LiNbO3 in C2/m, -0.5% biaxial strain in the (001) plane by PBEsol => mean electron mass 1.31 electron masses
TiFeTe<sub>4</sub> in P2/m, (100) plane strained biaxially by -3% by rVV10 => lattice constant a 6.686 Å, lattice constant b 3.728 Å, lattice constant c 6.259 Å, density 6.537 g/cm³, mean distance to the nearest neighbour 2.673 Å, shortest distance from Fe to its first shell of neighbours 2.636 Å